Simulation summary

[r2SCAN+rVV10] a free-standing (001) film of 6 cation layers cut from monoclinic (P21/c) Hf0.5Zr0.5O2, Hf and Zr in alternate planes, 1×2 cell, bare (remark: not checked against measurements): surface stress along the cell's 5.11 Å edge (positive if tensile) = -0.45 N/m, surface stress perpendicular to the cell's 5.11 Å edge (positive if tensile) = 2.27 N/m, magnitude of the shear surface stress along the cell's 5.11 Å edge = 0.10 N/m